body-centered tetragonal indium(100) slab, film 6.7 angstroms in thickness
functional: rev-vdW-DF2
surface energy γ: 0.50 J/m2
experimental value: In (I4/mmm): mean surface energy 0.63 J/m² (generally measured just below melting point)

gamma-indium monoselenide, 2D sheet, 1L nanosheet
functional: TPSS
ionisation energy: 6.06 eV